[r2SCAN molecular dynamics] clean Mo(100) surface after addition of 1.3 S/nm², recoil ejection of Mo from the surface, single MD trajectory, 7.485 eV outward normal recoil of Mo (9 Mo-Mo, 1 Mo-S surface bonds, depth 1.42 Å below the top atom), cell area 0.79 nm², 0 K: force pulling the Mo atom back toward the surface at 160.99 fs = 0.64 eV/Å, force pulling the Mo atom back toward the surface at 207.7 fs = 0.38 eV/Å